Simulation summary

interstitial H near the interface of amorphous SiO2 on β-Ga2O3(-201), 5.2 Å into the β-Ga2O3 from interface 2, bonded to 1 O at charge +1, bonded to 2 Ga at charge -1 by HSE06 (remark: one site in one model; one charge is only metastable; the H stays a proton, with its electrons on the stack's own atoms; its depth differs with its charge; this method missed its lab check) -> (+1/0) trap energy level above the β-Ga2O3 valence band (ET − EV) 4.70 eV, transition level below conduction band of β-Ga2O3 (+1/0) -0.51 eV, (+1/0) charge transition level above the VBM of amorphous SiO2 5.10 eV, EC − Et (+1/0, a-SiO2) 2.37 eV